Calculations on the reaction NH2* + PhCOOH → C7H5O2* + NH3 (PhCOOH = benzoic acid) on amorphous Si3N4 surface with 4.3 NH2 nm⁻² and 4.3 NH nm⁻² (at a gas pressure of 10 Pa, in a 1.16 nm² simulation cell) with transition-state theory on ωB97M-V//r2SCAN+rVV10 (remark: r2SCAN+rVV10 missed its lab check on sticking probabilities; its edge-sharing tetrahedra may be unusually reactive; one patch of a glass that a learned potential made; the slab has a lower form) yield an Arrhenius activation energy referenced to the adsorbed state at 250 °C of 0.88 eV, a log k (base 10, k in s⁻¹) for the surface reaction from the adsorbed state at 250 °C of 4.3, a log10 of the reverse rate constant in s⁻¹ at 250 °C of 4.1 and a log10 of the fraction of impinging molecules that react at 250 °C of -3.5.

Calculations on the reaction OH* + pyrrole → NC4H4* + H2O on methylated a-SiO2 (SiOCH model) with 2.8 Si-CH3 and 1.4 OH per nm² (at a gas pressure of 10 Pa, in a 1.45 nm² simulation cell) with transition-state theory on optB88-vdW//r2SCAN+rVV10 (remark: r2SCAN+rVV10 missed its lab check on sticking probabilities; one patch of a glass that a learned potential made; the slab may have a lower form) yield an Arrhenius activation energy referenced to the adsorbed state at 250 °C of 1.93 eV, a log k (base 10, k in s⁻¹) for the surface reaction from the adsorbed state at 250 °C of -6.8, a log10 of the reverse rate constant in s⁻¹ at 250 °C of -1.2 and a log10 of the fraction of impinging molecules that react at 250 °C of -16.3.

Calculations on the reaction Ru(tmm)(CO)3 → C7H5O3Ru* + H* (by C-H scission; Ru(tmm)(CO)3 = tricarbonyl(trimethylenemethane)ruthenium) at a full inhibitor layer of ethanol (bound by EtOH → C2H5O* + ½ H2; 4.2 per nm²), less one molecule per cell, on clean (111) facet of Pt (at a gas pressure of 10 Pa, in a 1.67 nm² simulation cell) with transition-state theory on r2SCAN+rVV10 (remark: not checked against measurements; with estimated vibrations) yield an Arrhenius activation energy referenced to the adsorbed state at 250 °C of 1.03 eV, a log10 of the frequency factor for reaction of the adsorbed molecule in s⁻¹ at 250 °C of 11.8, a log k (base 10, k in s⁻¹) for the surface reaction from the adsorbed state at 250 °C of 1.8, a log10 of the reverse rate constant in s⁻¹ at 250 °C of 7.1 and a log10 of the fraction of impinging molecules that react at 250 °C of -9.3.

Calculations on the reaction HfCl4 → HfCl3* + Cl* at a full inhibitor layer of hexafluoroacetylacetone (enol) (bound by Hhfac → C5HO2F6* + ½ H2; 2.5 per nm²), less one molecule per cell, on clean (0001) facet of Ru (at a gas pressure of 10 Pa, in a 1.57 nm² simulation cell) with transition-state theory on r2SCAN+rVV10 (remark: not checked against measurements; with estimated vibrations) yield an Arrhenius activation energy referenced to the adsorbed state at 250 °C of 0.48 eV, a log10 of the frequency factor for reaction of the adsorbed molecule in s⁻¹ at 250 °C of 13.1, a log k (base 10, k in s⁻¹) for the surface reaction from the adsorbed state at 250 °C of 8.5, a log10 of the reverse rate constant in s⁻¹ at 250 °C of 10.6 and a log10 of the site-normalised forward rate (s⁻¹) at 250 °C, reverse step neglected of 4.1.

Calculations on the reaction tBuCOOH → C5H9O* + O* + H* (in which further bonds part too; tBuCOOH = pivalic acid) on bare Mo(110) (1.12 nm² cell, gas at 10 Pa) with transition-state theory on rev-vdW-DF2//r2SCAN+rVV10 (remark: this method missed its lab check on sticking probabilities) yield an Arrhenius activation energy referenced to the adsorbed state at 250 °C of 0.29 eV, a log k (base 10, k in s⁻¹) for the surface reaction from the adsorbed state at 250 °C of 10.3 and a log10 of the fraction of impinging molecules that react at 250 °C of 0.0.

Calculations on the reaction N-H* + SnCl4 → N-SnCl3* + HCl on amorphous Si2N2O (1.7 NH2/nm², 3.4 OH/nm², 3.4 NH/nm²) (at a gas pressure of 10 Pa, in a 1.18 nm² simulation cell) with transition-state theory on optB88-vdW//r2SCAN+rVV10 (remark: r2SCAN+rVV10 missed its lab check on sticking probabilities; a higher saddle may lie on the way; an upper limit; its edge-sharing tetrahedra may be unusually reactive; one patch of a glass that a learned potential made; the slab has a lower form) yield an Arrhenius activation energy referenced to the adsorbed state at 250 °C of 0.75 eV, a log k (base 10, k in s⁻¹) for the surface reaction from the adsorbed state at 250 °C of 5.9 and a log10 of the fraction of impinging molecules that react at 250 °C of -1.7.

Calculations on the reaction EtOH → OEt* + H* (by O-H scission, with the H going to the surface's N; EtOH = ethanol) on clean (100)-oriented TiN surface (at a gas pressure of 10 Pa, in a 1.16 nm² simulation cell) with transition-state theory on rev-vdW-DF2//r2SCAN+rVV10 (remark: this method missed its lab check on sticking probabilities) yield an Arrhenius activation energy referenced to the adsorbed state at 250 °C of 0.23 eV, a log k (base 10, k in s⁻¹) for the surface reaction from the adsorbed state at 250 °C of 10.4, a log10 of the reverse rate constant in s⁻¹ at 250 °C of 11.1 and a log10 of the site-normalised forward rate (s⁻¹) at 250 °C, reverse step neglected of 4.3.

With transition-state theory on r2SCAN+rVV10, we obtain for the reaction Ru(C6H6)(chd) → C12H13Ru* + H* (by C-H scission, and then H2O leaves to the gas, taking the surface's OH with it; Ru(C6H6)(chd) = (benzene)(1,3-cyclohexadiene)ruthenium) on Cu2O(100) with 5.6 bridging OH per 100 Å² (model for the native oxide on copper) (at a gas pressure of 10 Pa, in a 1.43 nm² simulation cell) (remark: this method missed its lab check on sticking probabilities; a lower path may exist) an Arrhenius activation energy referenced to the adsorbed state at 250 °C of 1.45 eV, a log10 of the frequency factor for reaction of the adsorbed molecule in s⁻¹ at 250 °C of 13.3, a log k (base 10, k in s⁻¹) for the surface reaction from the adsorbed state at 250 °C of -0.7, a log10 of the reverse rate constant in s⁻¹ at 250 °C of -0.7 and a log10 of the fraction of impinging molecules that react at 250 °C of -9.7.

Calculations on the reaction Ge-H* + BCl3 → Ge-Cl* + BHCl2 on 2×1 reconstruction of the Si0.5Ge0.5 (100) surface terminated with one hydrogen per dimerized atom (at a gas pressure of 10 Pa, in a 1.22 nm² simulation cell) with transition-state theory on ωB97M-V//r2SCAN+rVV10 (remark: r2SCAN+rVV10 missed its lab check on sticking probabilities; one random arrangement of the alloy) yield an Arrhenius activation energy referenced to the adsorbed state at 250 °C of 0.62 eV, a log k (base 10, k in s⁻¹) for the surface reaction from the adsorbed state at 250 °C of 5.7, a log10 of the reverse rate constant in s⁻¹ at 250 °C of 6.1 and a log10 of the fraction of impinging molecules that react at 250 °C of -7.3.

Calculations on the reaction O-H* + MoO2Cl2 → O-MoO2Cl* + HCl at a full inhibitor layer of trimethoxy(propyl)silane (bound by Si(nPr)(OMe)3 + H* → SiC5H13O2* + CH4O; 2.5 per nm²), less one molecule per cell, on a-HfO2 with a surface OH coverage of 6.7 per nm² (at a gas pressure of 10 Pa, in a 1.19 nm² simulation cell) with transition-state theory on HSE06-D3(BJ)//r2SCAN+rVV10 (remark: not checked against measurements; an unconfirmed saddle; one patch of a glass that a learned potential made; with estimated vibrations) yield an Arrhenius activation energy referenced to the adsorbed state at 400 °C of 0.82 eV, a log k (base 10, k in s⁻¹) for the surface reaction from the adsorbed state at 400 °C of 7.1, a log10 of the reverse rate constant in s⁻¹ at 400 °C of 10.8 and a log10 of the fraction of impinging molecules that react at 400 °C of 0.0.

Calculations on the reaction C4H9S* + H2 → BuSH + H* at a full inhibitor layer of butanethiol (bound by BuSH + OH* → C4H9S* + H2O; 2.7 per nm²) on amorphous TiO2 with 4.1 OH per nm² (1.46 nm² cell, gas at 10 Pa) with transition-state theory on HSE06-D3(BJ)//r2SCAN+rVV10 (remark: r2SCAN+rVV10 missed its lab check on layers' densities and losses; one patch of a glass that a learned potential made) yield an Arrhenius activation energy referenced to the adsorbed state at 250 °C of 0.87 eV, a log k (base 10, k in s⁻¹) for the surface reaction from the adsorbed state at 250 °C of 1.6, a log10 of the reverse rate constant in s⁻¹ at 250 °C of 10.9, an Arrhenius activation energy for desorption of the gaseous product at 250 °C of 1.09 eV, a log10 k_des (k_des in s⁻¹) for the gaseous product at 250 °C of 7.2 and a log10 of the fraction of impinging molecules that react at 250 °C of -14.7.

Calculations on the reaction [C4H9O3P]H* + MoO2Cl2 → [C4H9O3P]MoOCl2(OH)* at a full inhibitor layer of butylphosphonic acid (bound by BuPO3H2 + OH* → PC4H10O3* + H2O; 5.4 per nm²) on a-Al2O3 with a surface OH coverage of 7.2 per nm² (at a gas pressure of 10 Pa, in a 1.11 nm² simulation cell) with transition-state theory on optB88-vdW//r2SCAN+rVV10 (remark: not checked against measurements; an unconfirmed saddle; one patch of a glass that a learned potential made; the reference layer relaxed to a lower form; the slab has a lower form; with estimated vibrations) yield an Arrhenius activation energy referenced to the adsorbed state at 400 °C of 1.28 eV, a log k (base 10, k in s⁻¹) for the surface reaction from the adsorbed state at 400 °C of 2.8, a log10 of the reverse rate constant in s⁻¹ at 400 °C of 6.8 and a log10 of the site-normalised forward rate (s⁻¹) at 400 °C, reverse step neglected of -6.4.